With r2SCAN, we obtain for Be-substituted 4H-SiC (P63mc, 2.78% of C atoms replaced, dopant density 1.3×10²¹ cm⁻³) (charge-neutral periodic doping, quasicubic site bonded to 4 silicon atoms, cell fixed to the undoped r2SCAN lattice, dopant site symmetry 3m, no spin-orbit interaction) (remark: not checked against measurements; another form is close in energy, and other methods may prefer it; the valence band edge is ill-defined) a calculated mean position of the lowest impurity band in the minority spin channel within the gap above E_VBM of 0.79 eV, a calculated E_min(IB, minority spin) − E_VBM for the lowest in-gap impurity band of 0.65 eV, a calculated E_top − E_VBM of the lowest minority-spin in-gap impurity band of 0.94 eV, an occupied fraction of the lowest minority-spin defect band inside the band gap of 91 %, a localisation on the Be atom of the lowest minority-spin in-gap impurity band of 27 % and a proportion of the lowest in-gap impurity band localised on the neighbours of Be (minority spin) of 30 %.